First-principles data

With r²SCAN+rVV10, we obtain for C2 Ni5Ge3(100) on Pm-3m CsBr(110) (remark: this method failed a lab check: work of separation) a work of separation of 0.617 J/m².

With HSE06 with r²SCAN's spin-orbit shift, we obtain for CH/tin diselenide bilayer (remark: unreliable, as it has next to no gap) a calculated lower sheet's gap of 1.45 eV and a calculated upper sheet's gap of 4.32 eV.